First-principles data

| Crystal | Symmetry | System | Functional | Average volume per atom [Å³ per atom] |
|---|---|---|---|---|
| calcium cadmium silicide CaCdSi | P63/mmc, hexagonal | - | vdW-DF3-opt2 | 22.8 |
| Cd4 Mg1 Se5 Te1 Zn1 | Cm, monoclinic | (001)-plane biaxial strain: -3% | PET-OMat-S (machine-learned potential) | 28.5 |
| barium hafnium oxide Ba2HfO4 | I4/mmm, tetragonal | - | PET-MAD-S 1.6 (machine-learned potential) | 16.7 |
| Au1 Cu1 Hg1 S4 Sn1 | I-4, tetragonal | - | HISS+SOC | 22.4 |
| Cd1 Cu2 Ge1 Se3 Te1 | Cm, monoclinic | - | PET-OMat-S+D3(BJ) (machine-learned potential) | 24.1 |
| TaNbMo3 | R3m | - | HSE06 | 16.3 |
| Zn2Cd2Se2TeS | P1 | - | r2SCAN | 26.1 |
| barium calcium zinc oxide Ba2CaZnO4 | Cmmm, orthorhombic | - | r2SCAN | 17.5 |